Simulation summary

1. orthorhombic SrMgPtGa2 (space group Imm2), (100)-oriented surface, slab thickness = 4.4 Å: GGA-PBEsol surface energy per unit area 0.9 J m-2
2. orthorhombic Nb2Sn3 (space group Cmce), (001)-oriented surface, slab thickness = 14.2 Å: PET-OMat-S (machine-learned potential) surface energy per unit area 1.3 J m-2
3. cubic SrCuGe (space group P213), (001)-oriented surface, slab thickness = 9.7 Å: GGA-PBEsol surface energy per unit area 0.9 J m-2
4. SrMg2Ir2 (space group I4/mmm), (100) surface, 10.9 Å film: HSE (remark: doubtful: it includes the strain energy of another functional's geometry) surface energy per unit area 1.2 J m-2